Computed values

tetragonal Cu2MnMgS4 in I-42m, (100) surface, 13.3 Å film | DFT-LDA | magnetic moment: 0.47 μB per atom
hexagonal Al3Cr in P63/mmc | PBEsol+SOC | magnetic moment: 0.56 μB per atom
CoPtNi2Al2 in P4mm, (110) surface, 8.0 Å film | SOGGA | magnetic moment: 0.22 μB per atom
hexagonal Cu3Ti2Si in P63/mmc, (10-10) surface, 4.2 Å film | HSEsol | magnetic moment: 0.71 μB per atom
tetragonal CoRh2Mo in I4/mmm, (100) surface, 7.5 Å film | r2SCAN meta-GGA | magnetic moment: 0.45 μB per atom
tetragonal Ga3Co4V in I4/mmm, (100) surface, 4.0 Å film | DFT (PBEsol) | magnetic moment: 0.00 μB per atom
tetragonal Pt2FeW in I4/mmm, (100) surface, 5.7 Å film | HSE06 hybrid DFT | magnetic moment: 0.80 μB per atom
orthorhombic PtPd7Co in Imm2 | DFT (PBEsol) | magnetic moment: 0.52 μB per atom